Simulation summary

Task: estimate the optB88-vdW//rev-vdW-DF2 result for the surface reaction Al(CH3)2(ads) + MoOCl4(ads) → Al(CH3)2Cl(ads) + MoOCl3(ads) on Mo(110) (remark: this method puts whole depositions too far uphill).
Answer: reaction energy with each species adsorbed separately -0.65 eV

Task: estimate the LAK + Boltzmann transport with a constant relaxation time result for CaPd2Al3 (P6/mmm) (r2SCAN structure) (remark: the same calculation in r2SCAN missed its lab check on Hall coefficients for a constant mean free path; a component's sign depends on the scattering that is assumed).
Answer: 295 K ordinary Hall coeff. (low field, B along a, − for electrons, + for holes) -0.250 ×10⁻¹⁰ m³/C, initial slope dρ_H/dB of the ordinary Hall resistivity at 295 K for B ∥ c (negative if electron-like) -2.25 ×10⁻¹⁰ m³/C and ordinary ⟨R_H⟩ (295 K, B → 0, orientation average) -0.916 ×10⁻¹⁰ m³/C

Q: What does r2SCAN give for polar orthorhombic (Pca21) HfO2 (monodomain (101) film at a biaxial strain of -1%, Voigt axes set with 1 on the long axis and 3 on the polarization vector counted from the fluorite structure) (remark: not checked against measurements)?
A: The stiffness tensor element c11 is 415 GPa, the stiffness tensor element c22 is 418 GPa, the stiffness tensor element c33 is 415 GPa, the stiffness tensor element c23 is 139 GPa, the stiffness tensor element c13 is 122 GPa and the stiffness tensor element c12 is 165 GPa.

Q: What does RPBE//rev-vdW-DF2 give for the reaction CH3C* → CH3* + C* on Si-terminated TiSi(210) (axes b < c < a) (remark: not checked against measurements; the surface itself rearranges)?
A: The reaction energy with each species adsorbed separately is 1.10 eV.

Q: What does ωB97M-V/C-PCM//B3LYP-D4 give for the breaking of the Si-N bond of the SiN_x model cluster Si(NH2)2(OH)-N(SiH3)2 by the HF/H3O⁺ pair in water (associative route in 1 M pre-associated etchant with 3 extra explicit solvent waters) (remark: this method missed its lab check)?
A: The reactant-complex free energy at 25 °C, referenced to the free reactants is -18.1 kJ mol⁻¹, the G_rel of the Si–F bond-forming, H-transfer transition state TS1 (25 °C, zero at separated reactants) is -16.2 kJ mol⁻¹, the free-energy difference at 25 °C (first intermediate, an adduct, minus separated reactants) is -45.6 kJ mol⁻¹, the relative Gibbs energy of TS2 (2 H transfers, 25 °C, separated reactants = 0) is -46.1 kJ mol⁻¹, the G(INT2, adduct) − G(separated reactants) at 25 °C is -103.0 kJ mol⁻¹ and the Gibbs free energy of TS3 (Si-O bond formation) relative to the separated reactants at 25 °C is -85.2 kJ mol⁻¹.

Q: What does rev-vdW-DF2 with HSE06 band edges give for H on the Te site (H_Te) in α-As2Te3 (C2/m) (4i site, CN = 3 (As), d_avg = 2.80 Å, each μ equal to that of the pure element) (remark: a lower state may be missing; not checked against measurements)?
A: The midgap formation energy is 0.99 eV and the favoured charge state with the Fermi energy at the middle of the band gap is 1 e.

Q: What does transition-state theory on optB88-vdW//r2SCAN+rVV10 give for the reaction Ru(tmm)(CO)3 → Ru(tmm)(CO)2* + CO (Ru(tmm)(CO)3 = tricarbonyl(trimethylenemethane)ruthenium) at a full inhibitor layer of acetic acid (bound by AcOH + OH* → C2H3O2* + H2O; 3.8 per nm²), less one molecule per cell, on OH-terminated disordered RuO2 layer on Ru(0001) at 3.8 OH/nm², modelling native ruthenium oxide (1.57 nm² surface unit cell, gas-phase pressure of 10 Pa) (remark: not checked against measurements; from a constrained structure, not a true saddle; its electronic state is in doubt; one patch of a glass that a learned potential made; the reference layer relaxed to a lower form; the true top may be higher; with estimated vibrations)?
A: The k_B T² d ln k/dT for the reaction from the adsorbed state at 250 °C is 1.39 eV, the log10 of the first-order rate constant for reaction of the adsorbed species, in s⁻¹, at 250 °C is -0.9 and the lg of the reactive collision probability at the surface at 250 °C is -10.7.

Q: What does HSE06-D3(BJ)//r2SCAN+rVV10 give for the reaction Sn(CH3)2* + 2 F* → Sn vacancy + SnF2(CH3)2(g) at a top Sn atom (originally bonded to 5 O and 1 F) on fluorinated rutile SnO2(110), with 9.3 F per nm² (1.29 nm² cell) (remark: not checked against measurements; a state may be metastable; sensitive to the slab's thickness)?
A: The energy change on desorption of the etch product is 2.85 eV.